First-principles data

Fe2GaTe [P-62m] by r2SCAN -> highest magnetic moment on any atom 2.80 Bohr magnetons, μ_0M_s 0.00 T, Fermi-level spin polarization magnitude 0.00 %, min(E_non-FM) − EFM -29 meV per magnetic atom
Cr3Sn4Sb3O20 [Cmm2] by r2SCAN -> highest magnetic moment on any atom 2.43 Bohr magnetons, μ_0M_s 0.00 T, min(E_non-FM) − EFM -2 meV per magnetic atom
SrMg11Ni24O36 [Cmmm] by r2SCAN+U -> highest magnetic moment on any atom 1.67 Bohr magnetons, μ_0M_s 0.00 T, min(E_non-FM) − EFM -74.5 meV per magnetic atom
Ag2BiCu4O8 [I4/mmm] by r2SCAN -> highest magnetic moment on any atom 0.46 Bohr magnetons, μ_0M_s 0.06 T, Fermi-level spin polarization magnitude 32 %, min(E_non-FM) − EFM -34 meV per magnetic atom
NiRh3 [Cmcm] by r2SCAN -> highest magnetic moment on any atom 1.06 Bohr magnetons, μ_0M_s 0.69 T, Fermi-level spin polarization magnitude 21 %, min(E_non-FM) − EFM 13 meV per magnetic atom
K3Mo4O12 [R-3] by r2SCAN+U (remark: the magnetic order is undecided) -> highest magnetic moment on any atom 1.69 Bohr magnetons, μ_0M_s 0.11 T, min(E_non-FM) − EFM 0.0 meV per magnetic atom
MgNi2O4 [Imma] by r2SCAN+U -> highest magnetic moment on any atom 1.66 Bohr magnetons, μ_0M_s 0.00 T, min(E_non-FM) − EFM -115 meV per magnetic atom
AgV2O6 [P-1] by r2SCANh -> highest magnetic moment on any atom 0.47 Bohr magnetons, μ_0M_s 0.00 T, min(E_non-FM) − EFM -26 meV per magnetic atom